Relaxed structures from a DFT study of interstitial H near the interface of ZrO2/SiO2 on Si(001)

They can include metastable forms and reference structures, such as a clean host or a free molecule. Learned potentials proposed many of the starting structures, and made any amorphous part.

A periodic cell (H5O130Si122Zr33, charge +1), relaxed in HSE06:
290
Lattice="10.8885 0 0 0 10.8885 0 1.0815 -0.3679 38.1182" pbc="T T T"
O 2.858 2.712 0.157
O 8.324 8.099 0.226
Si 4.033 3.836 0.31
Si 9.461 9.256 0.307
Si 1.598 1.716 0.437
Si 2.004 7.044 0.406
Si 7.203 6.964 0.528
Si 4.101 9.377 0.457
Si 7.508 1.79 0.604
Si 9.174 3.563 0.649
Si 2.825 0.042 1.649
Si 0.243 8.136 1.58
Si 8.476 0.006 1.746
Si 5.669 2.768 1.686
Si 3.026 5.448 1.741
Si 8.304 5.375 1.831
Si 5.632 8.182 1.775
Si 0.104 2.747 1.875
Si 4.268 1.368 3.01
Si 9.782 6.783 3.031
Si 1.528 9.522 3.033
Si 1.559 4.145 3.095
Si 7.03 9.561 3.081
Si 9.783 1.282 3.219
Si 6.922 4.093 3.189
Si 4.34 6.788 3.156
Si 5.626 0.017 4.415
Si 2.925 2.73 4.407
Si 2.912 8.177 4.414
Si 8.402 8.156 4.401
Si 8.348 2.696 4.465
Si 0.213 5.477 4.468
Si 0.253 10.826 4.526
Si 5.641 5.455 4.566
Si 1.603 1.363 5.819
Si 6.98 1.354 5.811
Si 4.247 4.071 5.835
Si 9.731 4.081 5.804
Si 1.566 6.835 5.811
Si 7.055 6.826 5.836
Si 4.283 9.532 5.794
Si 9.731 9.488 5.829
Si 8.359 -0.011 7.145
Si 2.949 0.009 7.19
Si 0.211 2.72 7.163
Si 5.635 2.72 7.169
Si 8.391 5.44 7.193
Si 2.907 5.463 7.166
Si 0.204 8.149 7.194
Si 5.659 8.182 7.169
Si 9.713 1.353 8.508
Si 1.559 4.107 8.524
Si 6.997 4.074 8.529
Si 4.291 6.801 8.524
Si 1.568 9.52 8.531
Si 7.024 9.539 8.536
Si 4.311 1.37 8.557
Si 9.742 6.799 8.569
Si 5.691 0.017 9.903
Si 11.054 -0.028 9.86
Si 8.346 2.7 9.886
Si 2.951 2.777 9.87
Si 5.645 5.438 9.891
Si 11.097 5.435 9.918
Si 2.949 8.173 9.89
Si 8.366 8.171 9.91
Si 1.556 1.373 11.108
Si 9.684 4.077 11.231
Si 4.351 9.528 11.234
Si 7.024 1.353 11.322
Si 4.314 4.099 11.306
Si 1.584 6.813 11.253
Si 6.985 6.808 11.253
Si 9.704 9.532 11.299
Si 2.964 0.081 12.436
Si 11.058 2.649 12.473
Si 2.966 5.509 12.642
Si 8.337 5.457 12.606
Si 11.107 8.169 12.61
Si 8.329 -0.043 12.731
Si 5.674 2.725 12.693
Si 5.679 8.172 12.665
Si 1.53 4.035 13.752
Si 1.666 9.601 13.781
Si 4.275 1.308 13.966
Si 9.777 1.322 13.973
Si 9.727 6.813 13.965
Si 7.013 4.119 14.063
Si 4.257 6.911 14.088
Si 7.001 9.474 14.184
Si 2.62 2.508 15.11
Si 10.93 5.179 15.101
Si 0.557 0.181 15.196
Si 8.723 2.973 15.234
Si 3.283 8.77 15.249
Si 5.094 10.394 15.264
Si 5.86 5.764 15.354
Si 8.238 7.846 15.497
O 1.564 1.383 15.65
O 9.838 4.087 15.72
O 7.063 6.766 15.819
H 0.82 5.803 16.195
O 3.043 3.307 16.467
O 8.175 2.227 16.588
O 11.204 10.248 16.606
H 5.369 -0.07 16.668
O 2.501 8.661 16.729
O 5.136 5.391 16.771
O 8.914 8.109 16.994
Si 1.295 9.37 17.563
Si 2.589 3.39 18.008
O 6.497 3.577 18.024
Si 7.881 2.748 18.082
O 10.035 5.946 18.066
O 1.08 4.015 18.154
Si 5.316 4.664 18.186
Si 9.791 7.538 18.232
O 11.24 8.261 18.283
O 9.247 3.499 18.584
O 2.639 1.922 18.663
O 3.832 4.208 18.687
Si 10.514 4.53 18.702
O 1.962 10.264 18.744
O 7.497 1.532 19.058
O 5.906 5.61 19.371
Si 2.048 0.754 19.579
O 9.041 7.799 19.688
O 11.438 1.231 20.002
O 6.63 10.109 20.04
Si 7.525 0.56 20.322
O 10.739 4.796 20.284
O 9.105 0.215 20.541
O 2.916 0.569 20.934
Si 6.387 5.226 20.865
Si 10.351 1.024 21.143
O 7.833 4.571 21.125
H 1.176 7.525 21.334
Si 9.211 8.018 21.285
Zr 5.989 8.839 21.371
O 5.328 4.169 21.533
O 6.392 6.688 21.592
O 7.061 1.193 21.731
O 3.272 5.72 21.715
O 4.115 8.213 21.713
O 10.497 8.84 21.676
Zr 9.71 4.474 21.869
O 10.012 2.417 21.962
O 9.312 6.601 22.134
O 7.894 8.632 22.092
O 2.894 3.128 22.243
O 1.589 7.6 22.199
Si 3.931 4.345 22.278
Si 3.144 7.157 22.401
O 10.928 0.26 22.456
O 5.317 10.285 22.681
Zr 3.158 1.025 22.828
O 11.288 4.804 23.22
Zr 11.523 9.329 23.33
Zr 7.588 6.658 23.415
O 2.546 9.908 23.357
Zr 6.575 0.86 23.626
O 4.883 1.944 23.693
O 1.583 1.8 23.773
O 3.857 4.62 23.919
O 6.473 5.046 23.938
O 8.855 4.881 24.023
O 3.364 7.254 24.04
Zr 10.408 1.568 24.072
O 8.401 2.004 24.102
O 5.872 7.649 24.122
Zr 1.855 3.821 24.232
Zr 4.437 9.246 24.3
O 11.481 7.83 24.736
Zr 10.417 6.016 24.832
O 8.739 7.461 24.878
O 10.657 10.614 24.857
O 6.232 10.168 25.002
Zr 7.5 3.634 25.146
Zr 5.043 5.944 25.1
O 3.704 0.287 25.178
O 11.01 3.083 25.345
O 1.388 5.486 25.534
O 6.578 1.693 25.637
Zr 4.541 2.194 25.838
O 2.713 3.01 25.966
O 5.579 4.021 26.041
Zr 2.125 7.298 26.165
O 3.693 8.745 26.155
O 6.707 6.278 26.438
O 3.743 6.039 26.613
O 8.606 9.782 26.632
O 9.808 6.021 26.712
Zr 6.809 -0.223 26.896
Zr 8.31 7.595 26.897
O 1.477 0.785 27.002
O 7.995 3.762 27.034
O 1.272 9.126 27.009
Zr 10.512 10.432 26.965
Zr 3.016 10.459 27.063
O 9.937 1.477 27.156
Zr 0.948 2.733 27.271
O 4.714 0.876 27.454
O 6.504 8.837 27.699
Zr 6.518 4.921 28.027
O 9.977 7.962 28.146
O 1.896 6.867 28.188
O 7.273 1.152 28.315
O 10.403 3.937 28.321
O 2.275 3.752 28.437
Zr 8.903 2.503 28.559
O 4.931 3.672 28.586
Zr 3.375 5.462 28.644
O 8.037 6.199 28.665
Zr 9.969 5.881 28.899
O 5.216 6.395 28.97
O 2.792 9.693 29.026
O 10.625 10.348 29.027
Zr 0.835 8.522 29.148
Zr 5.616 1.891 29.371
O 0.891 1.889 29.517
O 7.318 3.478 29.559
Zr 5.79 8.332 29.554
O 5.42 10.502 29.802
O 3.735 1.518 30.026
O 11.061 6.958 30.257
O 9.253 1.865 30.436
Zr 2.342 2.967 30.364
O 2.874 5.105 30.505
O 7.393 8.221 30.555
Zr 3.628 10.37 30.688
Zr 10.894 0.495 30.775
O 9.567 4.649 30.92
O 0.912 9.374 31.05
O 4.443 8.495 31.061
O 5.856 2.51 31.413
Zr 7.932 3.262 31.591
O 1.952 0.881 31.767
O 1.071 3.695 31.848
Si 7.721 8.422 32.127
O 3.532 3.408 32.214
Si 10.595 4.51 32.152
O 7.082 4.947 32.267
O 2.435 7.224 32.435
O 9.187 7.871 32.374
Zr 11.173 7.901 32.36
O 9.882 0.105 32.461
O 7.471 9.968 32.495
Si 4.838 2.61 32.69
Zr 2.537 5.196 32.657
O 7.826 1.719 32.8
O 11.249 5.837 32.78
O 6.53 7.601 32.948
O 3.2 9.856 32.86
O 4.255 1.127 33.031
Si 8.411 0.258 33.118
Si 2.744 0.494 33.161
O 4.754 5.965 33.156
Zr 4.078 7.976 33.177
O 9.788 3.613 33.269
Si 6.399 5.954 33.299
O 5.433 3.306 34.033
O 11.181 8.73 34.144
O 1.926 0.794 34.48
O 2.438 5.234 34.601
O 8.263 0.079 34.733
O 7.205 5.844 34.704
Si 10 3.443 34.934
O 3.416 7.63 35.007
O 11.522 2.885 35.273
O 8.804 2.506 35.431
O 9.262 7.463 35.442
O 3.492 2.527 35.508
O 9.642 4.912 35.488
Si 1.964 1.945 35.639
Si 5.116 2.787 35.571
Si 2.442 6.47 35.649
Si 10.746 8.145 35.585
O 6.212 1.571 35.696
Si 8.493 6.058 35.688
Si 7.822 1.25 35.76
O 11.827 6.993 35.914
O 5.436 3.782 36.818
O 10.804 9.214 36.824
O 1.882 1.244 37.092
O 2.868 5.901 37.101
O 7.867 5.994 37.178
O 8.163 0.8 37.257
H 10.718 3.605 37.425
H 5.83 9.582 37.364
O 4.099 7.88 38.091

A periodic cell (H5O130Si122Zr33, net moment 1 μB), relaxed in HSE06:
290
Lattice="10.8885 0 0 0 10.8885 0 1.0815 -0.3679 38.1182" pbc="T T T"
O 2.867 2.706 0.177
O 8.33 8.094 0.238
Si 4.042 3.832 0.303
Si 9.471 9.248 0.291
Si 1.607 1.708 0.438
Si 2.013 7.034 0.39
Si 4.112 9.371 0.447
Si 7.208 6.956 0.521
Si 7.516 1.781 0.596
Si 9.185 3.555 0.642
Si 2.837 0.035 1.641
Si 0.254 8.13 1.565
Si 8.492 0.001 1.736
Si 5.682 2.765 1.677
Si 3.037 5.445 1.731
Si 8.315 5.368 1.822
Si 5.642 8.178 1.768
Si 0.113 2.742 1.873
Si 4.282 1.363 2.999
Si 9.795 6.778 3.016
Si 1.539 9.514 3.021
Si 1.571 4.142 3.085
Si 4.35 6.784 3.146
Si 7.044 9.557 3.068
Si 9.793 1.276 3.212
Si 6.934 4.088 3.181
Si 5.641 0.013 4.402
Si 2.939 2.726 4.393
Si 2.924 8.173 4.403
Si 8.416 8.151 4.386
Si 8.36 2.691 4.455
Si 0.226 5.474 4.455
Si 0.267 10.82 4.513
Si 5.653 5.452 4.554
Si 6.993 1.349 5.799
Si 1.618 1.359 5.804
Si 4.261 4.067 5.821
Si 9.745 4.077 5.789
Si 1.579 6.831 5.797
Si 7.069 6.822 5.82
Si 4.297 9.528 5.779
Si 9.745 9.482 5.813
Si 8.374 -0.016 7.128
Si 0.226 2.716 7.146
Si 2.965 0.006 7.173
Si 5.649 2.717 7.154
Si 8.406 5.436 7.176
Si 2.921 5.46 7.151
Si 0.219 8.145 7.178
Si 5.675 8.179 7.152
Si 9.729 1.348 8.489
Si 4.325 1.368 8.54
Si 1.573 4.104 8.506
Si 7.013 4.069 8.511
Si 4.308 6.799 8.505
Si 1.585 9.517 8.511
Si 7.04 9.535 8.519
Si 9.757 6.794 8.551
Si 11.073 -0.031 9.839
Si 5.708 0.016 9.882
Si 8.362 2.695 9.865
Si 2.966 2.776 9.853
Si 5.662 5.435 9.87
Si 11.111 5.431 9.9
Si 2.967 8.173 9.87
Si 8.383 8.166 9.89
Si 1.571 1.372 11.089
Si 9.699 4.069 11.211
Si 1.602 6.811 11.227
Si 7.003 6.803 11.231
Si 4.369 9.53 11.213
Si 7.04 1.351 11.303
Si 4.332 4.098 11.284
Si 9.724 9.529 11.275
Si 2.986 0.088 12.416
Si 11.072 2.643 12.456
Si 8.35 5.444 12.584
Si 2.982 5.51 12.616
Si 5.699 8.171 12.637
Si 11.129 8.166 12.584
Si 8.351 -0.046 12.704
Si 5.691 2.726 12.672
Si 1.552 4.031 13.723
Si 1.686 9.605 13.751
Si 9.752 6.797 13.925
Si 4.293 1.317 13.95
Si 9.787 1.32 13.956
Si 7.023 4.115 14.05
Si 4.273 6.917 14.056
Si 7.029 9.468 14.151
Si 2.639 2.522 15.103
Si 10.952 5.167 15.074
Si 0.576 0.184 15.166
Si 8.728 2.964 15.228
Si 3.318 8.789 15.212
Si 5.131 10.4 15.229
Si 5.861 5.767 15.332
Si 8.265 7.826 15.448
O 1.581 1.388 15.614
O 9.858 4.074 15.672
O 7.076 6.763 15.769
H 0.859 5.785 16.157
O 3.037 3.332 16.454
H 5.405 -0.074 16.635
O 8.179 2.234 16.583
O 11.228 10.246 16.566
O 5.118 5.428 16.743
O 2.564 8.71 16.697
O 8.969 8.061 16.924
Si 1.33 9.379 17.527
Si 2.637 3.385 18.02
O 6.588 3.714 17.97
O 10.117 5.883 17.984
Si 7.908 2.791 18.081
Si 9.867 7.471 18.141
O 1.141 4.009 18.227
Si 5.353 4.73 18.174
O 11.305 8.212 18.171
O 2.7 1.893 18.615
O 9.314 3.464 18.556
O 3.897 4.192 18.673
Si 10.556 4.511 18.747
O 1.942 10.271 18.729
O 7.434 1.625 19.066
O 5.888 5.725 19.335
Si 2.073 0.766 19.567
O 9.148 7.712 19.608
O 0.595 1.298 19.985
O 6.691 10.147 19.953
Si 7.55 0.597 20.293
O 10.673 4.815 20.324
O 9.144 0.309 20.426
Si 6.422 5.399 20.834
O 2.943 0.558 20.901
O 7.821 4.635 21.011
Si 10.373 1.065 21.108
Si 9.89 7.561 21.057
H 1.067 7.309 21.398
Zr 5.948 9.026 21.378
O 6.469 6.905 21.493
O 5.349 4.398 21.551
O 7.058 1.149 21.722
O 3.18 5.798 21.736
O 9.996 2.437 21.94
Zr 9.608 4.46 21.94
O 10.127 8.885 21.906
O 1.597 7.803 22.078
O 4.17 8.265 22.076
O 2.981 3.152 22.185
O 9.189 6.578 22.188
Si 3.926 4.436 22.258
O 10.936 0.285 22.409
Si 3.055 7.203 22.493
O 7.301 9.073 22.696
O 5.005 10.532 22.684
Zr 3.221 1.031 22.802
O 11.339 4.87 23.184
Zr 7.446 7.114 23.427
Zr 11.424 9.348 23.355
O 2.437 9.966 23.401
Zr 6.563 0.775 23.628
O 1.586 1.855 23.708
O 4.933 2.005 23.746
O 3.872 4.667 23.898
Zr 10.403 1.597 24.029
O 6.642 5.27 23.98
O 8.382 1.915 24.083
O 9.011 4.563 24.063
O 3.193 7.232 24.13
Zr 1.862 3.835 24.207
Zr 4.315 9.261 24.257
O 5.712 7.665 24.355
O 11.408 7.793 24.718
Zr 10.361 5.94 24.848
O 10.621 -0.236 24.852
O 8.709 7.394 24.942
O 6.11 10.154 25.018
Zr 7.507 3.608 25.105
Zr 5.049 5.91 25.145
O 3.638 0.337 25.193
O 11.037 3.07 25.335
O 1.33 5.457 25.577
O 6.594 1.641 25.662
Zr 4.547 2.178 25.833
O 2.727 3.028 25.959
O 5.595 4.012 25.992
Zr 2.068 7.296 26.132
O 3.601 8.774 26.144
O 3.708 6.044 26.637
O 6.666 6.282 26.561
O 8.58 9.75 26.628
O 9.777 5.993 26.755
Zr 6.773 -0.237 26.877
O 1.441 0.795 27.02
O 7.973 3.729 27.023
Zr 8.28 7.56 26.962
O 1.201 9.122 27.01
Zr 10.472 10.445 26.952
O 9.917 1.487 27.144
Zr 2.987 10.469 27.05
Zr 0.942 2.746 27.235
O 4.713 0.832 27.467
O 6.484 8.825 27.734
Zr 6.509 4.887 28.046
O 1.852 6.862 28.198
O 9.933 7.928 28.207
O 7.263 1.109 28.332
O 10.393 3.911 28.338
O 2.26 3.745 28.443
Zr 8.881 2.485 28.541
O 4.924 3.616 28.553
Zr 3.335 5.473 28.629
O 8.031 6.141 28.733
Zr 9.966 5.853 28.922
O 5.181 6.363 29.013
O 2.76 9.677 29.02
O 10.586 10.344 29.026
Zr 11.693 8.514 29.138
Zr 5.599 1.847 29.359
O 0.879 1.874 29.552
O 7.299 3.442 29.57
Zr 5.761 8.305 29.56
O 5.385 10.475 29.831
O 3.714 1.495 30.036
O 11.06 6.947 30.29
O 9.231 1.849 30.441
Zr 2.336 2.954 30.361
O 2.851 5.09 30.515
O 7.37 8.211 30.563
Zr 3.583 10.346 30.682
Zr 10.873 0.487 30.767
O 9.56 4.62 30.946
O 0.906 9.366 31.047
O 4.409 8.471 31.076
O 5.847 2.478 31.421
Zr 7.919 3.231 31.577
O 1.945 0.858 31.788
O 1.069 3.675 31.868
Si 7.709 8.411 32.127
O 3.529 3.393 32.221
Si 10.591 4.485 32.17
O 7.079 4.925 32.274
Zr 11.164 7.878 32.333
O 2.42 7.207 32.447
O 9.175 7.864 32.382
O 9.876 0.093 32.474
O 7.46 9.955 32.509
Zr 2.527 5.178 32.643
Si 4.831 2.59 32.692
O 7.819 1.709 32.825
O 11.237 5.817 32.797
O 3.197 9.839 32.885
O 6.524 7.586 32.956
Si 8.406 0.245 33.122
O 4.246 1.12 33.074
Si 2.739 0.477 33.173
O 4.75 5.947 33.161
Zr 4.071 7.96 33.163
O 9.796 3.588 33.296
Si 6.395 5.938 33.295
O 5.43 3.292 34.038
O 11.185 8.705 34.138
O 1.923 0.779 34.498
O 2.433 5.212 34.603
O 8.26 0.062 34.743
O 7.204 5.829 34.706
Si 10.001 3.427 34.948
O 3.416 7.616 35.014
O 11.522 2.871 35.304
O 3.492 2.516 35.535
O 8.81 2.49 35.465
O 9.639 4.893 35.512
O 9.265 7.446 35.453
Si 1.965 1.932 35.646
Si 5.116 2.776 35.567
Si 2.444 6.453 35.637
Si 10.754 8.125 35.571
O 6.211 1.562 35.714
Si 8.491 6.044 35.683
Si 7.821 1.235 35.762
O 11.83 6.978 35.933
O 5.439 3.775 36.818
O 10.805 9.202 36.815
O 1.887 1.229 37.105
O 2.876 5.886 37.097
O 7.863 5.989 37.179
O 8.157 0.777 37.264
H 10.744 3.608 37.429
H 5.841 9.575 37.355
O 4.109 7.873 38.091

A periodic cell (H5O130Si122Zr33, charge -1), relaxed in HSE06:
290
Lattice="10.8885 0 0 0 10.8885 0 1.0815 -0.3679 38.1182" pbc="T T T"
O 2.856 2.699 0.207
Si 4.031 3.826 0.317
O 8.317 8.091 0.26
Si 9.459 9.245 0.292
Si 1.592 1.703 0.449
Si 2 7.029 0.387
Si 7.194 6.953 0.526
Si 4.101 9.368 0.461
Si 7.503 1.773 0.596
Si 9.172 3.548 0.653
Si 0.24 8.122 1.568
Si 2.822 0.028 1.655
Si 8.477 -0.006 1.741
Si 5.67 2.755 1.687
Si 3.019 5.439 1.738
Si 8.297 5.361 1.83
Si 5.628 8.17 1.78
Si 0.097 2.732 1.886
Si 4.268 1.354 3.01
Si 9.781 6.769 3.022
Si 1.523 9.502 3.03
Si 1.557 4.133 3.094
Si 7.031 9.549 3.077
Si 9.777 1.265 3.222
Si 6.92 4.077 3.191
Si 4.333 6.774 3.155
Si 5.625 0 4.413
Si 2.922 2.715 4.403
Si 8.4 8.139 4.395
Si 2.906 8.161 4.414
Si 8.344 2.678 4.467
Si 0.208 5.462 4.464
Si 0.249 10.806 4.522
Si 5.635 5.439 4.563
Si 1.6 1.345 5.812
Si 6.976 1.334 5.81
Si 4.243 4.053 5.832
Si 9.729 4.063 5.8
Si 1.562 6.816 5.808
Si 7.053 6.809 5.829
Si 4.281 9.514 5.79
Si 9.729 9.468 5.824
Si 8.355 -0.033 7.142
Si 2.946 -0.01 7.183
Si 0.208 2.699 7.157
Si 5.63 2.701 7.164
Si 2.902 5.444 7.163
Si 8.387 5.42 7.186
Si 11.087 8.128 7.189
Si 5.657 8.162 7.163
Si 9.71 1.332 8.501
Si 1.555 4.085 8.52
Si 6.993 4.053 8.522
Si 4.289 6.78 8.518
Si 1.565 9.499 8.521
Si 7.022 9.515 8.534
Si 4.309 1.35 8.55
Si 9.738 6.775 8.563
Si 11.051 -0.053 9.85
Si 5.687 -0.006 9.895
Si 8.34 2.678 9.876
Si 2.951 2.756 9.864
Si 5.643 5.415 9.886
Si 11.09 5.411 9.913
Si 8.36 8.139 9.906
Si 2.946 8.153 9.88
Si 1.557 1.347 11.093
Si 9.672 4.054 11.224
Si 1.583 6.791 11.239
Si 4.348 9.505 11.226
Si 7.019 1.331 11.313
Si 4.314 4.077 11.302
Si 6.981 6.777 11.256
Si 9.702 9.503 11.287
Si 2.961 0.057 12.426
Si 11.054 2.622 12.448
Si 8.324 5.417 12.616
Si 2.965 5.493 12.631
Si 11.106 8.139 12.599
Si 8.322 -0.074 12.71
Si 5.674 2.702 12.691
Si 5.672 8.147 12.659
Si 1.523 4.014 13.717
Si 1.669 9.57 13.765
Si 9.78 1.284 13.937
Si 4.271 1.286 13.956
Si 9.725 6.783 13.951
Si 7.003 4.078 14.089
Si 4.253 6.89 14.088
Si 6.998 9.448 14.171
Si 2.61 2.497 15.085
Si 10.927 5.143 15.083
Si 0.552 0.149 15.174
Si 8.729 2.902 15.23
Si 3.282 8.755 15.248
Si 5.097 10.375 15.255
Si 5.845 5.739 15.371
Si 8.242 7.824 15.483
O 1.552 1.365 15.59
O 9.84 4.037 15.665
O 7.068 6.738 15.768
H 0.831 5.762 16.166
O 3 3.313 16.427
O 8.245 2.096 16.565
O 11.203 10.233 16.578
H 5.38 -0.082 16.651
O 2.498 8.668 16.709
O 5.113 5.423 16.785
O 8.921 8.095 16.952
Si 1.289 9.364 17.566
O 6.436 3.458 17.711
Si 7.844 2.705 18.022
Si 2.549 3.372 17.985
O 10.041 5.928 17.992
O 1.043 4.001 18.113
Si 5.322 4.559 18.135
Si 9.792 7.511 18.21
O 11.234 8.238 18.224
O 9.175 3.531 18.477
O 2.584 1.89 18.591
O 3.824 4.153 18.637
Si 10.47 4.514 18.678
O 1.937 10.267 18.731
O 7.435 1.612 19.104
H 5.44 7.922 19.337
O 6.041 5.307 19.355
Si 1.998 0.765 19.578
O 9.027 7.76 19.629
O 11.374 1.237 19.942
O 6.562 10.242 20.133
O 10.662 4.742 20.249
Si 7.473 0.651 20.403
O 9.055 0.302 20.575
O 2.851 0.629 20.925
Si 6.364 5.059 20.915
Zr 5.878 8.604 20.982
Si 10.35 1.041 21.156
O 7.809 4.443 21.236
Si 9.146 7.995 21.241
O 5.232 4.079 21.556
O 6.293 6.542 21.567
O 10.3 8.95 21.68
O 7.034 1.339 21.784
O 3.324 5.84 21.765
Zr 9.711 4.486 21.914
O 7.731 8.503 21.924
O 10.039 2.435 21.982
O 9.283 6.591 22.095
O 4.198 8.342 22.094
O 1.592 7.772 22.203
O 2.796 3.216 22.275
Si 3.865 4.409 22.319
O 10.998 0.289 22.433
Si 3.043 7.251 22.492
O 4.973 -0.201 22.771
Zr 3.188 1.035 22.844
O 11.273 4.843 23.249
Zr 11.545 9.25 23.208
Zr 7.529 6.687 23.375
O 2.501 10.021 23.462
Zr 6.441 0.96 23.634
O 4.825 2.163 23.806
O 1.58 1.834 23.862
O 3.804 4.674 23.961
O 8.834 4.919 24.024
O 6.446 5.065 23.956
Zr 10.417 1.571 24.062
O 8.399 2.077 24.144
O 3.318 7.249 24.154
O 5.874 7.636 24.19
Zr 4.45 9.279 24.186
Zr 1.832 3.834 24.263
Zr 10.4 6.049 24.837
O 11.436 7.854 24.76
O 8.695 7.473 24.867
O 6.279 10.177 24.906
O 10.598 10.647 24.865
Zr 7.507 3.668 25.143
Zr 5.016 5.984 25.113
O 3.737 0.393 25.256
O 10.966 3.121 25.377
O 1.348 5.523 25.582
O 6.546 1.706 25.678
Zr 4.511 2.275 25.904
O 2.674 3.075 26.037
O 5.588 4.079 26.089
Zr 2.125 7.355 26.114
O 3.684 8.813 26.11
O 6.679 6.315 26.492
O 8.578 9.786 26.649
O 9.738 6.027 26.716
O 3.733 6.074 26.654
Zr 6.788 -0.191 26.824
Zr 8.276 7.609 26.872
Zr 10.502 10.447 26.911
O 1.45 0.813 27.019
O 1.26 9.152 27.01
Zr 3.02 10.495 27.022
O 7.968 3.769 27.063
O 9.916 1.486 27.181
Zr 0.908 2.757 27.257
O 4.708 0.899 27.523
O 6.436 8.888 27.696
Zr 6.474 4.926 28.025
O 9.961 7.963 28.142
O 1.87 6.899 28.196
O 7.256 1.129 28.321
O 10.362 3.946 28.35
Zr 8.859 2.505 28.542
O 2.213 3.797 28.477
O 4.889 3.651 28.585
Zr 3.323 5.503 28.631
O 8.007 6.192 28.701
Zr 9.933 5.901 28.873
O 5.177 6.409 29.003
O 2.791 9.687 29.019
O 10.607 10.356 29.03
Zr 11.707 8.539 29.12
Zr 5.585 1.86 29.355
Zr 5.754 8.354 29.531
O 0.874 1.898 29.562
O 7.267 3.456 29.578
O 5.384 10.512 29.863
O 3.702 1.518 30.066
O 11.023 6.983 30.273
O 9.217 1.865 30.446
Zr 2.334 2.984 30.363
O 2.869 5.127 30.536
O 7.358 8.25 30.549
Zr 3.57 10.367 30.684
Zr 10.865 0.502 30.751
O 9.528 4.632 30.969
O 0.93 9.381 31.047
O 4.417 8.493 31.084
O 5.835 2.489 31.443
Zr 7.9 3.246 31.565
O 1.93 0.875 31.805
O 1.059 3.706 31.864
Si 7.694 8.439 32.113
O 3.513 3.413 32.243
Si 10.575 4.505 32.174
O 7.069 4.938 32.288
Zr 11.148 7.901 32.306
O 2.407 7.232 32.448
O 9.16 7.895 32.377
O 9.867 0.09 32.467
O 7.439 9.978 32.516
Zr 2.51 5.202 32.633
Si 4.817 2.609 32.705
O 7.827 1.733 32.841
O 11.222 5.843 32.793
O 3.195 9.859 32.902
O 6.52 7.604 32.951
Si 8.402 0.261 33.116
O 4.229 1.147 33.111
Zr 4.065 7.98 33.145
Si 2.727 0.493 33.182
O 4.744 5.968 33.171
O 9.812 3.604 33.322
Si 6.386 5.96 33.294
O 5.417 3.311 34.056
O 11.175 8.71 34.136
O 1.911 0.79 34.514
O 2.421 5.226 34.604
O 8.264 0.075 34.743
O 7.195 5.851 34.713
Si 10.002 3.442 34.962
O 3.414 7.634 35.018
O 11.519 2.885 35.34
O 8.814 2.501 35.49
O 9.63 4.903 35.538
O 9.259 7.455 35.469
O 3.487 2.52 35.569
Si 5.11 2.783 35.575
Si 2.444 6.47 35.628
Si 10.751 8.132 35.566
O 6.211 1.573 35.725
Si 1.958 1.938 35.66
Si 8.481 6.054 35.687
Si 7.822 1.244 35.759
O 11.831 6.995 35.949
O 5.431 3.772 36.839
O 10.79 9.205 36.822
O 1.877 1.227 37.12
O 2.873 5.892 37.094
O 7.847 5.998 37.186
O 8.148 0.775 37.266
H 10.739 3.608 37.447
H 5.834 9.576 37.374
O 4.099 7.872 38.11
